First-principles data

atomic H adsorbed on fluorinated anatase TiO2(101), with 5.2 terminal F and 5.2 bridging F per nm², coverage 0.86 per nm²
functional: r²SCAN+rVV10
remark: a self-trapped state could be lower; the gap nearly closes, so it's sensitive to the cell and method
shortest bond from adsorbate H to surface O: 0.98 Å

atomic H adsorbed on bare tetragonal SrTiO3(001), TiO2-ended, coverage 0.83 per nm²
functional: r²SCAN+rVV10
remark: a self-trapped state could be lower; the gap nearly closes, so it's sensitive to the cell and method; the real surface's reconstruction is left out
shortest bond from adsorbate H to surface O: 0.97 Å

HBr on hydroxyl-covered wurtzite ZnO (101̄0) with μ1-OH, bridging OH and H₂O densities of 3.0, 3.0 and 3.0 nm⁻², respectively, coverage 0.75 per nm², reacted: split into Br (unbound) and H (on O), 1 Br-H bond opened
functional: r²SCAN+rVV10
shortest bond from adsorbate H to surface O: 1.00 Å
shortest hydrogen bond (O-H···Br, from the surface's H to the acceptor): 2.09 Å

atomic H adsorbed on amorphous SiO2 with 4.1 F per nm², coverage 0.69 per nm²
functional: r²SCAN+rVV10
remark: distant slab atoms move, so it may depend on the cell's size; one small patch, and a learned potential made the glass; the surface is metastable, as it has a lower form; a bond of the surface opens
shortest bond from adsorbate H to surface O: 0.96 Å

atomic H adsorbed on hydroxylated bixbyite Y2O3(111), with 3.1 bridging OH per nm², coverage 0.52 per nm²
functional: r²SCAN+rVV10
shortest bond from adsorbate H to surface O: 0.96 Å

atomic H adsorbed on hydroxylated MgO(111), with 13.1 bridging OH per nm², coverage 1.09 per nm²
functional: r²SCAN+rVV10
remark: the program warned about an electronic state; a self-trapped state could be lower; the gap nearly closes, so it's sensitive to the cell and method
shortest bond from adsorbate H to surface O: 0.99 Å

atomic H adsorbed on amorphous Al2O3 with 7.2 F per nm², coverage 0.90 per nm²
functional: r²SCAN+rVV10
remark: one small patch, and a learned potential made the glass; the surface is metastable, as it has a lower form
shortest bond from adsorbate H to surface O: 0.99 Å

atomic H adsorbed on bare monoclinic WO3(001), coverage 0.92 per nm²
functional: r²SCAN+rVV10
remark: the gap nearly closes, so it's sensitive to the cell and method
shortest bond from adsorbate H to surface O: 0.98 Å